{"compound": "the third transition state in the aqueous cleavage of the Si-N bond of SiF3-NHSi(CH3)3 (a cluster model of SiCN) by F⁻", "system": "3 further explicit waters, etchant at 1 mol/L, associative path; at this point: 2 H transfers", "method": "ωB97M-V/SMD//B3LYP-D4", "Wiberg bond order between the central Si and the leaving N": 0.57, "charge of the central Si in Knizia's intrinsic atomic orbital scheme [e]": 1.95, "IAO charge on the leaving N [e]": -1.06}
{"compound": "bilayer of GaSe-type GaInS2 (S-In-Ga-S from the bottom) on ZrS2 in AbC BaaB stacking", "system": "registry given bottom first, anions in caps, strained to a shared lattice constant a", "method": "rev-vdW-DF2", "remark": "not checked against measurements", "energy relative to AbC AccA stacking [meV per unit cell]": 14.03, "perpendicular distance between facing atomic planes of neighbouring layers [Å]": 3.035, "out-of-plane potential difference (top minus bottom, in vacuum) [mV]": 331.5, "rigid-layer shear mode frequency [1/cm]": 13.4, "wavenumber of the rigid-layer breathing mode [1/cm]": 32.8}
{"compound": "AlN(0001) with 0.75 F per top-layer Al atom", "system": "surface F atom (bonded to Al, and to Al of the adsorbate; 0.1 Å below the adsorbate-free surface's top heavy atom) beside intact adsorbed AlMe3, areal coverage of 1.00 per square nanometer", "method": "r2SCAN ΔSCF on r2SCAN+rVV10 geometries", "remark": "its lab check passed, but had no case like this; the slab has an unscreened polarization field; the slab's own field lowers the top's lines by roughly 0.55 eV against the substrate's; a bond of the surface opens", "BE(F 1s) relative to E_vac of the surface prior to adsorption (single-line experimental calibration) [eV]": 693.34}
{"compound": "W_Ti substitutional defect in amorphous Ru₅₀Ti₅₀", "system": "unweighted average over sites", "method": "r²SCAN", "remark": "not checked against measurements; a learned potential made the glass; only 1 site gave a value", "site-substitution energy against elemental bulk W and Ti [eV]": 1.17}